Computed values

* cyclo[C(CHC)CHCHCHCH]* + O* → cyclo[C(CHC)CCHCHCH]* + OH* on Ru(0001): optB88-vdW//rev-vdW-DF2 (remark: the same calculation in rev-vdW-DF2 missed its lab check) E$_{act}$ vs. separately adsorbed reactants 1.90 eV
* conversion of surface-bound IrCl3 and Si(CH3)3 into surface-bound IrCl2 and SiCl(CH3)3 on Ir(111): r²SCAN+rVV10//rev-vdW-DF2 (remark: the same calculation in rev-vdW-DF2 missed its lab check) E$_{act}$ vs. separately adsorbed reactants 1.63 eV
* the reaction MoCp2Cl2* + SiH3* → MoCp2Cl* + SiH3Cl* on Mo(110): r²SCAN+rVV10//rev-vdW-DF2 (remark: the same calculation in rev-vdW-DF2 missed its lab check; the barrier may be far too high, as the path may not begin at the reactant's lowest pose; only an estimate, as no saddle converged) E$_{act}$ vs. separately adsorbed reactants 1.79 eV
* reaction RhCp(CO)2* + H* → Rh(CO)2* + CpH* on Rh(211): r²SCAN+rVV10//rev-vdW-DF2 (remark: the same calculation in rev-vdW-DF2 missed its lab check; a bond is so stretched that an adsorbate may be little more than its pieces; the saddle is only one stage's, and another may be higher; DFT didn't follow the whole path; the slab's lower magnetic state isn't used) E$_{act}$ vs. separately adsorbed reactants 0.92 eV
* the reaction TiI4* + AlI2* → AlI3* + TiI3* on Al-terminated Al3Ti(110): optB88-vdW//rev-vdW-DF2 (remark: the same calculation in rev-vdW-DF2 missed its lab check; close to its periodic image, so may depend on the cell's size; further bonds break past the saddle) E$_{act}$ vs. separately adsorbed reactants 0.24 eV